Computed values

reaction Ru(MeCp)2(g) + 12 NH3(g) → Ru(s) + 12 HCN(g) + 19 H2(g) by ωB97M(2) with measured sublimation enthalpies (remark: the same calculation in ωB97M-V missed its lab check) -> heat of reaction at 298 K (ΔH) 21.53 eV
deposition of MoSi₂(s) from MoF₅(g) and 13/2 SiH₃Cl(g), releasing 5/4 SiF₄(g), 13/4 SiCl₂(g) and 39/4 H₂(g) by CCSD(T) with measured sublimation enthalpies and rev-vdW-DF2's formation energy of the solid -> heat of reaction at 298 K (ΔH) -5.17 eV
reaction MoO2(acac)2(g) + 7/4 CO(g) → Mo(s) + 7/4 CH3CHCHC(CH3)O(g) + 3 CO2(g), acac: acetylacetonate by ωB97M-V with measured sublimation enthalpies (remark: this method missed its lab check) -> heat of reaction at 298 K (ΔH) -0.77 eV
reaction 1/2 [RhCl(CO)2]2(g) → Rh(s) + 1/2 Cl2(g) + 2 CO(g) by CCSD(T) with measured sublimation enthalpies -> heat of reaction at 298 K (ΔH) 1.85 eV
reaction IrF6(g) + 2 NH3(g) → Ir(s) + N2(g) + 6 HF(g) by CCSD(T) with measured sublimation enthalpies -> heat of reaction at 298 K (ΔH) -6.92 eV
reaction Ta((CH3)3CN)(N(CH3)2)3(g) + 2 SiCl4(g) + 1/2 H2(g) → TaSi2(s) + CH3C(CH2)CH3(g) + 2 CH3NCH2(g) + 2 HCN(g) + 8 HCl(g) by ωB97M-V with measured sublimation enthalpies and rev-vdW-DF2's formation energy of the solid (remark: this method missed its lab check) -> heat of reaction at 298 K (ΔH) 11.48 eV
overall reaction IrF₆(g) + 8 Al(CH₃)₂Cl(g) = IrAl(s) + 4 Al(CH₃)Cl₂(g) + 3 Al(CH₃)F₂(g) + 9 CH₃(g) by ωB97M-V with measured sublimation enthalpies and rev-vdW-DF2's formation energy of the solid (remark: this method missed its lab check) -> heat of reaction at 298 K (ΔH) -1.08 eV
reaction 5 Ni(CH2CHCH2)2(g) + 3/2 [AlCl3]2(g) → Ni5Al3(s) + 11/2 C2H4(g) + 19/2 C2H2(g) + 9 HCl(g) by ωB97M-V with measured sublimation enthalpies and rev-vdW-DF2's formation energy of the solid (remark: this method missed its lab check) -> heat of reaction at 298 K (ΔH) 20.17 eV
the reaction Ni(CH2CHCH2)2(g) + 2 SiH4(g) → NiSi2(s) + 3 C2H2(g) + 6 H2(g) by CCSD(T) with measured sublimation enthalpies and rev-vdW-DF2's formation energy of the solid -> heat of reaction at 298 K (ΔH) 3.74 eV
reaction W(CH3)6(g) + 2 SiH3CH3(g) → WSi2(s) + C2H6(g) + 6 CH4(g) by ωB97M-V with measured sublimation enthalpies and rev-vdW-DF2's formation energy of the solid (remark: this method missed its lab check) -> heat of reaction at 298 K (ΔH) -8.54 eV
the reaction Ti(N(CH3)2)4(g) + 4 SiH3Cl(g) → TiSi2(s) + 4 CH3NCH2(g) + 2 SiCl2(g) + 8 H2(g) by CCSD(T) with measured sublimation enthalpies and rev-vdW-DF2's formation energy of the solid -> heat of reaction at 298 K (ΔH) 6.65 eV
reaction 6 AlH3(N(CH3)3)(g) + 1/2 [ScCl3]2(g) → Al3Sc(s) + 3 AlCl(g) + 6 N(CH3)3(g) + 9 H2(g) by ωB97M(2) with measured sublimation enthalpies and rev-vdW-DF2's formation energy of the solid (remark: the same calculation in ωB97M-V missed its lab check) -> heat of reaction at 298 K (ΔH) 5.42 eV
reaction 2 Ir(Me-amd)(CO)2(g) + 11 AlH3(N(CH3)3)(g) → Ir2Al9(s) + 2 AlH2(Me-amd)(g) + 11 N(CH3)3(g) + 4 CO(g) + 29/2 H2(g), Me-amd: N,N'-dimethylacetamidinate by CCSD(T) with measured sublimation enthalpies and rev-vdW-DF2's formation energy of the solid -> heat of reaction at 298 K (ΔH) -4.31 eV